Simulation summary

Compound, Functional, VIE [eV], IE_ad [eV]
gaseous pyrazole, CCSD(T)//ωB97X-D3(BJ), 9.57, 9.23